First-principles data

[PET-OMat-S (machine-learned potential)] HfSnSe₄ (space group P2/m), sheet, 1 layer (remark: doubtful: it includes the strain energy of another functional's geometry): formation energy = -0.80 eV/atom
[LDA] Fe2B (space group I4/mcm), (101) surface, 7.9 Å film: net magnetic moment = 1.05 μB/atom
[PBE+D3] ordered Mg₀.₅Cd₀.₅F₂ (space group Cmmm), neutral F vacancy (4-fold site), under +1.5% of biaxial strain in the (010) plane ({110} on the underlying tetragonal axes), 24-atom cell: theoretical widest gap near the Fermi level = 3.514 eV, theoretical gap between filled and empty levels = 0.000 eV
[LDA] RuCoGeSi(001) surface (space group P2₁), 14.1 Å film (remark: doubtful): work function = 4.74 eV